DFT results

* PdSe₂Br₆ (P1̄): HSEsol conduction-band effective mass 1.26 m_0
* CH₂ClI (Pna2₁), +1% biaxial strain in the (001) plane: HSE06+D3(BJ) conduction-band effective mass 1.33 m_0
* strontium peroxide (I4/mmm): DFT-PBEsol conduction-band effective mass 0.59 m_0
* Mg3Zn3Se4Te2 (P3m1): TM conduction-band effective mass 0.18 m_0
* AGS (P3m1), +1.5% uniaxial strain along [11-20]: DFT-HSE06 (remark: doubtful: the cells may differ in a second way, such as a distortion that only some of them made, so their differences needn't come from the stated change) conduction-band effective mass 0.40 m_0
* MnSn₂Te₂F₂ (P4̄m2): DFT-PBEsol (remark: doubtful: the gap is so narrow that the bands may be inverted) conduction-band effective mass 0.32 m_0
* BiCdCsBr₆ (P312): DFT-PBEsol (remark: doubtful) conduction-band effective mass 0.90 m_0
* Sb₂TeO₆ (Aea2): DFT-r2SCAN conduction-band effective mass 0.49 m_0
* C₇H₆FN₃O₄S₂ (P1): DFT (LDA) (remark: doubtful) conduction-band effective mass 6.90 m_0
* CdCa₃O₄ (Pmmm): DFT-PBEsol conduction-band effective mass 0.34 m_0
* Bi₂Sr₅OS (P4/mmm): DFT-r2SCAN conduction-band effective mass 0.26 m_0
* Ba₄PBiO (I4mm): DFT-HSE06 conduction-band effective mass 0.26 m_0
* AgBSe₂ (I4̄2d): DFT-HSE06 conduction-band effective mass 0.35 m_0
* RuAs₄ (C222₁): r2SCAN+D3(BJ) conduction-band effective mass 0.40 m_0
* C₂₀Br₁₄N₄ (P1̄), at 3 GPa: DFT (LDA) conduction-band effective mass 1.31 m_0
* HfInNaF₆ (P312), +1% biaxial strain in the (10-10) plane: BLYP conduction-band effective mass 0.75 m_0